Computed values

DFT-PBEsol run on Nb in place of Hf in a stack of (010) monoclinic HfO2 between (001) TiN electrodes, 3.1 Å from the electrode's outer plane at interface 1, in the monoclinic HfO2, at a site bonded to 7 O, 9.4×10¹³ per cm² (remark: one site in one model; includes another atom's leaving its site) finished: Bader electron transfer from the defect to the electrode = 0.00, QTAIM atomic charge of Nb = 2.43 e